Computed values

| crystal | symmetry | functional | theoretical band-gap energy [eV] |
|---|---|---|---|
| BiN2F5 | Immm, #71 | HSE06 | 4.42 |